[rev-vdW-DF2] reaction Ti(HN(CH3)2)(NH2)(Cp)* → Ti(NH2)(Cp)* + HN(CH3)2* on N/Ti-terminated TiN(100): d(Ti–N) at the transition state for the bond being cleaved = 3.20 angstrom, imaginary frequency of the transition state (magnitude, rigid slab) = 67 cm-1, transition-state net Bader charge of the adsorbate = 0.15 e, E_ZPE(TS) − E_ZPE(IS) = -0.06 eV